First-principles data

Iron incorporated on the carbon sublattice in 4H-SiC (4H phase, quasicubic C site, +2 charge state, spin moment 2 μ<sub>B</sub>, Fe displaced from the lattice site, without scattering by free carriers, direction-averaged) was studied in HSE06 (partly with r²SCAN force constants) + T-matrix and Boltzmann transport (remark: the same calculation in r2SCAN missed its lab check on dopants that give free carriers; the defect's scattering is probably a little low; leaves out scattering by the defect's spin or reorientation; may not be converged in the phonon mesh; from a small supercell, whose images affect the defect strongly), where its defect concentration for a 10% reduction in lattice thermal conductivity at 300 K equals 1.6e+18 cm⁻³ and its defect concentration for a 50% reduction in lattice thermal conductivity at 300 K equals 3.4e+19 cm⁻³.